DFT results

r2SCAN-L predicts that Zr3Zn in Pm-3n has an E_f of -0.11 eV/atom.